dissociative electron ionisation of an isolated InH₂ molecule into InH⁺, atomic hydrogen and 2 outgoing electrons by B2GP-PLYP-D3(BJ)//ωB97X-D3(BJ) (remark: not checked against measurements) -> thermodynamic energy threshold E_thr at 0 K 9.25 eV
alpha-phase Al₂O₃ with a clean exposed (0001) plane, ordered monolayer of the alcohol C10H5F17O (R-OH → RO* + H*, R = 1H,1H,2H,2H-perfluorodecyl, H* on a surface anion), areal density 2.04 nm⁻², 2-molecule supercell by r2SCAN+rVV10 on rev-vdW-DF2 geometries (remark: this kind of calculation missed its lab check; such changes were mostly too negative; a surface atom has sunk, which raises the work function, and another form may be as low) -> work function change upon coating (vacuum level shift, no band bending) 0.26 eV
amorphous-phase SiO₂, reaction Si-O + H2O → Si-OH + H-O of one molecule with one Si-O bond, at a typical Si–O–Si linkage of 142°, breaking bond 1.63 Å, target Si bonded to 4 O, leaving O to 2 Si by r2SCAN+rVV10 (remark: barely checked against measurements; a learned potential made the glass; probably about 0.2 eV too low, to judge by coupled cluster on molecules) -> transition state energy ETS (referenced to the free gas and pristine glass) 1.23 eV, transition-state energy above the molecule's lowest state beside the bond 1.70 eV
gas-phase dissociation SiMe2(nPr)⁺ → SiMe2⁺ + nPr by ωB97M-V//ωB97X-D3(BJ) (remark: not checked against measurements) -> energy of dissociation at 0 K 4.30 eV
gas-phase oxidative addition of SiH₂Cl₂ to RhH(CO)₃ to form RhH₂(SiHCl₂)(CO)₃ by PBE0-D3(BJ)//ωB97X-D3(BJ) (remark: the same calculation in ωB97M-V missed its lab check on transition metals' reaction enthalpies) -> molar reaction enthalpy ΔrH at T = 298 K -73.7 kJ/mol
HfZrO₄ in Pc, No. 7, vacancy-vacancy pair (VO–VO), polar orthorhombic phase, Hf and Zr in alternate (001) planes, charge +1, spin 1/2, on the O site with 1 Hf and 2 Zr at a mean 2.11 Å and the O site with 2 Hf and 2 Zr at a mean 2.19 Å, about C1 symmetry, nucleus: Zr with 5 O at 2.03 to 2.29 Å, 3.93 Å from the atom with the most spin by r2SCAN on HSE06 geometries (remark: the isotropic part lacks core polarization; in a test radical the isotropic part was over 25% off the all-electron value) -> b(⁹¹Zr) (axial hf coupling, A∥ = a + 2b) -9.67 MHz
polar orthorhombic Hf₀.₅Zr₀.₅O₂ with Ti substituting for 6.25% of the cations, ε_biax = -2%, (111) film, one Hf₁₅Zr₁₅Ti₂O₆₄ SQS, monodomain, axes: 1 long, 3 along P (P = 0 in fluorite) by DFT-LDA (remark: not checked against measurements) -> piezoelectric stress coefficient e33 -2.11 C/m², piezoelectric stress coefficient e31 -1.12 C/m², piezoelectric stress coefficient e32 -1.76 C/m², piezoelectric stress coefficient e15 -0.17 C/m², piezoelectric stress coefficient e24 0.84 C/m²
2-atom Mo cluster on TiN(111) capped by 1 ML NH occupying the N sites of the following layer, most stable isomer lying flat on the surface by r2SCAN+rVV10 (remark: an idealized termination) -> shortest Mo-Mo bond length in the cluster 2.46 Å, shortest adsorbate–N(surface) distance 1.96 Å, cluster net charge from Bader analysis 1.63 e, Hirshfeld-partitioned net spin moment on the supported cluster 0.8 μB, adhesion energy of the cluster to the support, without cluster relaxation energy (positive = attractive) 3.65 eV
Ca-doped zincblende Al₀.₆₇Sc₀.₃₃N (6.25% cation substitution) with charge-compensating vacancies on 2.08% of the N sites, no applied stress, one SQS realization with cell contents Al₂₉Sc₁₆Ca₃N₄₇ by r2SCAN+rVV10 -> average Bader charge per Al atom 2.47 e, average Bader charge per Sc atom 1.86 e, average Bader charge per Ca atom 1.42 e, average Bader charge per N atom -2.25 e
amorphous InGaZnO₄ with a low mass density of 5.24 g cm⁻³, In atom (with a share of the trapped electrons; neighbours O at 2.19, 2.22, 2.25 and 2.42 Å; nearest metal In at 2.93 Å; 1.65 Å from the defect) at an O vacancy (charge 0; the missing O was bonded to 2 In and 1 Zn; nearest metals In at 1.6 Å, In at 1.7 Å, Zn at 2.2 Å, Ga at 3.2 Å and Zn at 3.3 Å) by LAK on r2SCAN geometries (remark: such values missed their lab check, which had only other elements; a learned potential made the glass) -> indium-115 quadrupolar coupling C_Q 319 MHz, EFG tensor asymmetry 0.87
gas-phase dissociative ionization e⁻ + RhCp(NCMe) → Rh(NCMe) + Cp⁺ + 2 e⁻, NCMe: acetonitrile by PBE0-D3(BJ)//ωB97X-D3(BJ) (remark: not checked against measurements) -> thermodynamic energy threshold E_thr at 0 K 11.28 eV
amorphous Si₃N₄ with NH₂ and NH surface densities of 4.3 and 4.3 nm⁻², etch step (*N)3Si(OH) + H2O(g) → (*N)2Si(OH)2 + *NH (H2O breaking the Si-N back bond, with a neighbouring group of the surface as the proton's relay), Si site with initial bond lengths Si-O 1.65 Å and Si-N 1.74, 1.75, 1.77 Å, breaking the 1.75 Å bond, 1.16 nm² cell by rev-vdW-DF2//r2SCAN+rVV10 (remark: not checked against measurements; its edge-sharing tetrahedra may be unusually reactive; one patch of a glass that a learned potential made; one site of one small amorphous model; the surface is metastable, as it has a lower form) -> reaction energy from separated reactants to product -0.56 eV